1. unsupported (001) nanosheet comprising 6 cationic layers of m-ZrO2 (P21/c), after adsorption of 2 HF per 27 Å² on each of the two surfaces: r2SCAN+rVV10 (remark: not checked against measurements) avg. bond length of surface F (bound to 1 cation) 1.98 angstrom, average Bader charge of surface F bonded to 1 cation -0.74 e, average metal–fluorine bond distance for surface F bonded to 2 cations 2.10 angstrom, average Bader charge on surface F atoms bonded to 2 cations -0.79 e, average metal–oxygen bond distance for surface O bonded to 3 cations 2.11 angstrom, average Bader charge on surface O atoms bonded to 3 cations -1.31 e
2. unsupported (-111) nanosheet comprising 5 cationic layers of m-Hf0.5Zr0.5O2 (P21/c), Hf/Zr in alternate layers, double-sided adsorption, 1 HF per side, cell area 44 Å²: r2SCAN+rVV10 (remark: not checked against measurements; sensitive to the arrangement of H) mean bond length of F bound to 1 cation (at the face with the lower vacuum level) 2.07 Å, mean Bader charge of F bound to 1 cation (at the face with the lower vacuum level) -0.79 e, ⟨M–O⟩ bond length of 3-coordinated O at the lower-vacuum-level termination 2.13 angstrom, Bader charge averaged over O sites bound to 3 cations on the face of lower vacuum level -1.31 e, ⟨M–O⟩ bond length of 4-coordinated O at the lower-vacuum-level termination 2.18 angstrom, Bader charge averaged over O sites bound to 4 cations on the face of lower vacuum level -1.34 e